Simulation summary

LiNbO3-type zinc metagermanate in R3c, -2.4% biaxial strain in (11-20), no Poisson relaxation by r2SCAN → energy at which optical absorption first reaches 10 per micrometre 4.750 eV, reflectivity R(λ = 589 nm) 11.50 %, refractive index at 589 nm 2.026, Im(ñ) at 589 nm 0.000, refractive index at 193 nm 2.339, Im(ñ) at 193 nm 0.336
C2H6N4Se2 in P21/c, (001) in-plane biaxial strain of +0.5% by r²SCAN+D3(BJ) → unit-cell edge length a 6.281 Å, unit-cell edge length b 4.739 Å, c-axis length 11.89 Å, D_calc 2.553 g/cm^3, average distance from each atom to its closest neighbor 1.184 Å, shortest C–neighbor distance in the first coordination shell 1.313 Å